Computed values

germanium monosulfide, 2D sheet / DFT-PBEsol / E$_{vac}$ − E$_{CBM}$ 3.34 eV